Computed values

- Ag3In(PO4)2 (space group C2/m, #12): r²SCAN shifted to the HSE06 gap n (λ = 589 nm, E at 23° to c) 1.87, refractive index along the b axis at 589 nm 1.87, 589 nm refractive index along an indicatrix axis inclined at 18° to a 1.88